DFT results

Cs2TaClBr5 in I4mm, Te substituting for Cl, 1 in 4 by r2SCAN => average DOS within approximately ±0.4 eV of the Fermi level 0.705 states/eV per atom
monoclinic VTe3 in P21/m by rev-vdW-DF2 => net magnetization 0.13 μB per atom
orthorhombic Li2SnO3 in Cmc21 by HSE06 => theoretical electronic band gap 3.74 eV
orthorhombic NbW4Mo2 in Fmm2 by HSE06 (remark: doubtful: it includes the strain energy of another functional's geometry) => enthalpy of formation -0.03 eV per atom
Pt5Al in P-62m by r2SCAN => enthalpy of formation -0.40 eV per atom
orthorhombic Pd3InSn2 in Cmcm, (110)-oriented surface, 12.2 Å thick by HSE06 => theoretical electronic band gap 0.00 eV
rhombohedral Mg4Au3Cu in R-3m by EAM (force field) => softest optical mode frequency at q = 0 (negative if unstable) 53.41 cm-1
Cu2HgGeS3Te in Cm, (010) surface, 11.9 Å film by optB88-vdW (remark: doubtful: it includes the strain energy of another functional's geometry) => surface energy σ 0.50 J m⁻²
rhombohedral ThFeH6 in R-3m, Lu at the Th position (LuTh), 1/4 substitution by PBEsol => total magnetic moment per cell 0.999 μB, maximum spin magnetic moment on a single atom 0.369 μB
MnFe3Co, thin film exposing the (010) face, ca. 8 Å thick, in the ordered crystal's own setting, outermost Mn sites occupied by Pd by r2SCAN => theoretical electronic band gap 0.00 eV
orthorhombic NbIr in Pmma, (001)-oriented surface, 9.6 Å thick by PBEsol => theoretical electronic band gap 0.00 eV [measured: bulk NbIr (phase not stated): band gap = 0 eV (a metal, no gap)]
triclinic AuBiSbF12 in P1 by LDA (remark: doubtful: it includes the strain energy of another functional's geometry) => AuSb2F12–AuBi2F12 mixing energy (P-1 endmembers as reference) 50.40 meV/atom
hexagonal Li2Ba2SbBi in P-6m2, Mg at the Li position (MgLi) (next to 3 Bi), 1/8 substitution by HSE06 => theoretical largest energy gap near the Fermi level 0.869 eV, theoretical energy separation between the highest filled and lowest empty states 0.000 eV
rhombohedral Ag5Al3 in R3m, (11-20)-oriented surface, 4.4 Å thick by r2SCAN (remark: doubtful: the cells may differ in a second way, such as a distortion that only some of them made, so their differences needn't come from the stated change) => mean nearest-neighbor separation 2.629 Å, slab thickness between the outermost nuclei 2.875 Å, shortest nearest-neighbor distance 2.587 Å
monoclinic Sc2AgGa2 in C2/m, (010)-oriented surface, 6.3 Å thick by HSE06 (remark: doubtful: it includes the strain energy of another functional's geometry) => surface energy σ 1.50 J m⁻²
InGaP2 in R-3m, (11-20) surface, 9.9 Å film by HISS+SOC => theoretical min. direct gap 1.659 eV [measured: bulk Ga0.5In0.5P (alloy, F-43m): band gap = 1.92 eV (298 K, totally disordered alloy, near 1:1 Ga:In)]
tetragonal Nb2IrPd in P4/mmm, (110)-oriented surface, 7.9 Å thick by r2SCAN => mean nearest-neighbor separation 2.687 Å, slab thickness between the outermost nuclei 6.004 Å, shortest nearest-neighbor distance 2.618 Å
monoclinic In7As5Sb2 in Cm, S at the As position (SAs) (site 1 of 5), 1/15 substitution by HSE06 => theoretical energy separation between the highest filled and lowest empty states 0.000 eV
monoclinic IrCu2In3 in C2/m by r2SCAN => average volume per atom 16.6 Å³ per atom
monoclinic PdAu2Cu2Zn2 in C2/m, (001)-oriented surface, 18.8 Å thick by vdW-DF3-opt2 => theoretical electronic band gap 0.00 eV
Ti4CP2N in P-3m1 by PET-OMAD-S (machine-learned potential) => enthalpy of formation -1.38 eV per atom
SrNi2Si2 in I4/mmm, (101) surface, 7.5 Å film by PBEsol => work function φ 4.32 eV
Li5NBr2 in Immm by MS1 (remark: doubtful: it includes the strain energy of another functional's geometry) => enthalpy of formation -1.08 eV per atom
cubic LiMoOsAl in F-43m, (110)-oriented surface, 4.3 Å thick by r2SCAN => average DOS within approximately ±0.2 eV of the Fermi level 0.857 states/eV per atom